Calculated properties

According to WC, a (110)-oriented zinc blende HgSe surface (d_slab = 6.6 Å) has an electron affinity (EA) of 4.35 eV.